Calculated properties

[PBEsol] Sc3HfSn2C2 in P3m1: C33 = 212.2 GPa, C44 = 69.73 GPa, Hill-averaged Poisson ratio = 0.217, longitudinal wave speed cL in a polycrystal = 5.608 km s⁻¹, polycrystalline transverse sound velocity = 3.370 km s⁻¹, Debye temperature (elastic) = 427.3 K
[rev-vdW-DF2] TaCrN in P31m, S substituting for N (site 2 of 2), 1 in 9 (remark: doubtful: it includes the strain energy of another functional's geometry): substitution energy E_sub = 0.9 eV
[LDA] Sn4Ge3C in Cm (remark: doubtful: it includes the strain energy of another functional's geometry): energy of mixing ΔE_mix (reference states: SnGe and SnC, both in space group C2/m) = 131.0 meV/atom
[HISS] Ti3Au5 in P4/mmm, (110) surface, 4.8 Å film: computed Eg = 0.0 eV